With HSE, we obtain for SnLa2S5 (Pbam, #55) a calculated band gap of 0.59 eV.
Calculations on K8OBr3Cl3 (R-3m) with HSE yield a calculated band gap of 3.08 eV.
Calculations on AlSc3Na4S8 (R-3m, #166) with HSE yield a calculated band gap of 2.44 eV.
Calculations on HgAsP (P-1) with HSE yield a calculated band gap of 0.00 eV.
With r²SCAN, we obtain for BiIn4Au3Ba2 (P-4m2, #115) a calculated band gap of 0.00 eV.
With HSE, we obtain for TcLi2F6 (P4_2/mnm, #136) a calculated band gap of 4.37 eV.
Calculations on Sn4Cu2Sr3 (C2/m, #12) with r²SCAN yield a calculated band gap of 0.00 eV.
Calculations on MnCuKBr5 (C2/c, #15) with HSE yield a calculated band gap of 0.81 eV.